Computed values

[DFT (PBEsol)] Rb₂Cs₂Zn₄As₃P (Cm): E_form = -0.41 eV per atom
[DFT-LDA] MgHgZn₂Te₄ (P4̄m2) (remark: doubtful: it includes the strain energy of another functional's geometry): E_form = -0.39 eV per atom
[hybrid DFT (HSE06)] LuTlSSe (P6̄m2): calculated minimum direct energy gap = 2.983 eV
[MACE-MPA-0 (machine-learned potential)] La2OTe2 (Ibam): lowest ω_opt(Γ) (< 0 if imaginary) = 56.54 cm^-1